{"compound": "amorphous MoO3 with 4.1 OH per nm² (a model of molybdenum's native oxide)", "system": "reaction O-[C4H12NSi]* + MoCl5 → O-MoCl4* + [C4H12NSi]Cl at a full inhibitor layer of bis(dimethylamino)dimethylsilane (bound by SiMe2(NMe2)2 + H* → SiC4H12N* + C2H7N; 2.0 per nm²), 1.46 nm² cell", "method": "r2SCAN+rVV10", "remark": "not checked against measurements; a structure isn't fully relaxed; one patch of a glass that a learned potential made", "activation barrier (from the adsorbed state) [eV]": 0.83}
{"compound": "bare Cu(111) slab", "system": "reaction C6H13S* → C6H13* + S* at a full inhibitor layer of hexanethiol (bound by HexSH → C6H13S* + ½ H2; 6.1 per nm²), 1.48 nm² supercell", "method": "transition-state theory on rev-vdW-DF2//r2SCAN+rVV10", "remark": "r2SCAN+rVV10 missed its lab check on layers' densities and losses; the product can fall back, so it assumes a further step that takes 1 s; the products may lie far above their lowest places; with estimated vibrations", "log10 of the net rate per site in s⁻¹, ignoring competing reactions (150 °C)": -15.2}
{"compound": "bare Ru(0001)", "system": "tricarbonyl(trimethylenemethane)ruthenium adsorbed on a full inhibitor layer of butyl(dimethylamino)dimethylsilane (bound by SiMe2(nBu)(NMe2) → SiC8H20N* + ½ H2; 1.9 per nm²), less one molecule per cell,, 1.57 nm² cell", "method": "r2SCAN+rVV10", "remark": "not checked against measurements", "molecular adsorption energy (negative if bound) [eV]": -3.97}
{"compound": "bare C54-TiSi2(001)", "system": "reaction Hf(MeCp)2Me(OMe) → Hf(MeCp)2(OMe)* + Me* (Hf(MeCp)2Me(OMe) = methoxo(methyl)bis(methylcyclopentadienyl)hafnium), 1.57 nm² cell, gas at 10 Pa", "method": "transition-state theory on r2SCAN+rVV10", "remark": "this method missed its lab check on sticking probabilities; a lower, reacted state exists; the saddle may be that of another motion; the slab has a lower form; with estimated vibrations", "log10 of the prefactor of the reaction from the adsorbed state in s⁻¹ (250 °C)": 12.7, "log10 of the rate constant of the reaction from the adsorbed state in s⁻¹ (250 °C)": 9.7}
{"compound": "OH-terminated amorphous HfO2 (6.7 groups/nm²) with Mo(CO)5* from Mo(CO)6 adsorption (CO given off as the byproduct)", "system": "H2 adsorbed, 1.19 nm² surface unit cell, gas-phase pressure of 10 Pa", "method": "transition-state theory on optB88-vdW//r2SCAN+rVV10", "remark": "not checked against measurements; one patch of a glass that a learned potential made", "log10 of the equilibrium fractional coverage by the intact molecule, ignoring reactions (250 °C)": -7.7}
{"compound": "disordered RuO2 layer on Ru(0001), with 3.8 OH per nm² (a model of ruthenium's native oxide)", "system": "reaction RuCp2 → Ru(C5H5)* + C5H5* (RuCp2 = bis(cyclopentadienyl)ruthenium), 1.57 nm² cell, gas at 10 Pa", "method": "transition-state theory on rev-vdW-DF2//r2SCAN+rVV10", "remark": "this method missed its lab check on sticking probabilities; a lower path may exist; a structure isn't fully relaxed; its electronic state is in doubt; one patch of a glass that a learned potential made; the product can fall back, so it assumes a further step that takes 1 s; the saddle may be that of another motion", "log10 of the net rate per site in s⁻¹, ignoring competing reactions (150 °C)": -10.9, "log10 of the net rate per site in s⁻¹, ignoring competing reactions (250 °C)": -11.5, "log10 of the net rate per site in s⁻¹, ignoring competing reactions (350 °C)": -11.9, "log10 of the net rate per site in s⁻¹, ignoring competing reactions (450 °C)": -12.1}
{"compound": "Si0.5Ge0.5(100) with Si-OH and Ge-H on every dimer, zigzagging between the two sides of the row", "system": "reaction O-H* + MoOCl4 → O-MoOCl3* + HCl, 1.22 nm² surface unit cell, gas-phase pressure of 10 Pa", "method": "transition-state theory on rev-vdW-DF2//r2SCAN+rVV10", "remark": "this method missed its lab check on sticking probabilities; an electron probably moves on adsorption; one random arrangement of the alloy", "Arrhenius activation energy of the reaction from the adsorbed state (250 °C) [eV]": 0.72, "log10 of the rate constant of the reaction from the adsorbed state in s⁻¹ (250 °C)": 5.0}
{"compound": "Ge(100)-(2×1), with one H on each dimer atom", "system": "reaction Ge-H* + SiHCl3 → Ge-Cl* + SiH2Cl2, 1.28 nm² cell, gas at 10 Pa", "method": "transition-state theory on rev-vdW-DF2//r2SCAN+rVV10", "remark": "this method missed its lab check on sticking probabilities", "log10 of the net rate per site in s⁻¹, ignoring competing reactions (150 °C)": -11.6, "log10 of the net rate per site in s⁻¹, ignoring competing reactions (250 °C)": -9.3, "log10 of the net rate per site in s⁻¹, ignoring competing reactions (350 °C)": -7.7, "log10 of the net rate per site in s⁻¹, ignoring competing reactions (450 °C)": -6.6}
{"compound": "α-cristobalite SiO2(101) surface with 4.9 NH2 groups per nm²", "system": "reaction N-H* + HfCp(NMe2)3 → N-Hf(NMe2)3* + CpH (HfCp(NMe2)3 = (cyclopentadienyl)tris(dimethylamido)hafnium), 1.63 nm² surface unit cell, gas-phase pressure of 10 Pa", "method": "transition-state theory on optB88-vdW//r2SCAN+rVV10", "remark": "r2SCAN+rVV10 missed its lab check on sticking probabilities; a higher saddle may lie on the way; a lower path may exist; the slab has a lower form; the surface is metastable, as it has a lower form; with estimated vibrations", "log10 of the net rate per site in s⁻¹, ignoring competing reactions (150 °C)": -10.4, "log10 of the net rate per site in s⁻¹, ignoring competing reactions (250 °C)": -9.2, "log10 of the net rate per site in s⁻¹, ignoring competing reactions (350 °C)": -8.4, "log10 of the net rate per site in s⁻¹, ignoring competing reactions (450 °C)": -7.8}
{"compound": "product state of O-H* + RuCpEt(CO)2 → O-Ru(C5H5)(CO)2* + C2H6 on amorphous TiO2 with 4.1 OH per nm²", "system": "reaction Ru(C5H5)(CO)2* + H2 → RuH(C5H5)(CO)2* + H* (with that H on an atom that held the fragment), 1.46 nm² supercell", "method": "rev-vdW-DF2//r2SCAN+rVV10", "remark": "not checked against measurements; a product has no bond to the surface, and might desorb; one patch of a glass that a learned potential made; other bonds change too", "reaction energy (from the separated reactants to the adsorbed products) [eV]": -0.50}
{"compound": "amorphous Si2N2O functionalized with NH2 at 1.7/nm², OH at 3.4/nm² and NH at 3.4/nm²", "system": "reaction O-H* + Hf(NMe2)4 → O-Hf(NMe2)3* + HNMe2 (Hf(NMe2)4 = tetrakis(dimethylamido)hafnium) at a full inhibitor layer of (dimethylamino)trimethylsilane (bound by SiMe3(NMe2) + H* → SiC3H9* + C2H7N; 2.5 per nm²), 1.18 nm² supercell", "method": "ωB97M-V//r2SCAN+rVV10", "remark": "not checked against measurements; from a constrained structure, not a true saddle; its edge-sharing tetrahedra may be unusually reactive; one patch of a glass that a learned potential made; the slab has a lower form", "transition-state energy (relative to the separated reactants) [eV]": 2.77, "activation barrier (from the adsorbed state) [eV]": 3.62, "shift of the transition-state energy by the inhibitor (inhibited less uninhibited surface, each at its best site) [eV]": 4.48}
{"compound": "bare W-terminated (0001) surface of WC", "system": "reaction MoO2Cl2 → MoOCl* + O* + Cl* (in which further bonds part too), 0.88 nm² surface unit cell, gas-phase pressure of 10 Pa", "method": "transition-state theory on r2SCAN+rVV10", "remark": "this method missed its lab check on sticking probabilities; a bond of the adsorbed molecule is much longer than in the gas; a lower path may exist; a lower, reacted state exists; a structure isn't fully relaxed; other bonds change too; with estimated vibrations", "log10 of the prefactor of the reaction from the adsorbed state in s⁻¹ (250 °C)": 12.6, "log10 of the rate constant of the reaction from the adsorbed state in s⁻¹ (250 °C)": 0.2}